formula, space group, case, method, remark, result, experimental value
zinc metasilicate, R3c, -, DFT-LDA, -, average electronic part of the relative permittivity 3.990; n∞ (orientational average) 1.997; extraordinary minus ordinary refractive index -0.025, ZnSiO3 (amorphous): refractive index 1.65 (at 589 nm)
PbLaLiSeTe2, Cmcm, -, DFT (PBEsol), -, average electronic part of the relative permittivity 11.79; n∞ (orientational average) 3.434, -
CsNaMg2P2, P4mm, -, DFT (PBEsol), doubtful, average electronic part of the relative permittivity 6.751; n∞ (orientational average) 2.598, -
tricalcium tungstate, C2/m, -3% uniaxial strain along [100], DFT (PBEsol), -, average electronic part of the relative permittivity 4.455; n∞ (orientational average) 2.111, -